Simulation summary

With LDA, we obtain for a nanosheet of Sb2Se2Te (R-3m) (3-layer) a conduction band minimum below the vacuum level of 5.03 eV.

With LDA, we obtain for beta-brass (CuZn) (Pm-3m) a DOS within ~0.2 eV of EF of 0.248 states/eV per atom and a mean magnitude of the group velocity on the Fermi surface of 13.00 10⁵ m/s.

With r²SCAN+rVV10, we obtain for a neutral Si-on-Mn antisite defect (Si(Mn)) in CaMnSi (P4/nmm) (periodic cell with 24 atoms) a DOS within ~0.4 eV of EF of 0.573 states/eV per atom, a spin polarization around the Fermi energy of -24.55 %, a net spin magnetisation per cell of 18.8 μ_B and a largest local spin magnetic moment μ_spin of 3.303 μ_B.

Calculations on an In-for-Zn substitution (In(Zn)) (site 5 of 6) in Zn6S5Se (P3m1) (1/18 substitution) with PET-OMat-S+D3(BJ) (machine-learned potential) yield an energy of substitution of 1.19 eV.

With PBE+D3(BJ), we obtain for CeLaTe6 (Amm2) a net magnetic moment μ of 0.07 μ_B/atom.

With PBE, we obtain for ordered Si0.5Ge0.5O2 (C222_1) an atomic volume of 15.0 Å3/atom.

With PBE, we obtain for MnVO4 (Cmmm) an atomic volume of 9.8 Å3/atom.

With PBE+D3(BJ), we obtain for WHfS2Se2 (Pm) a calculated energy gap of 0.00 eV.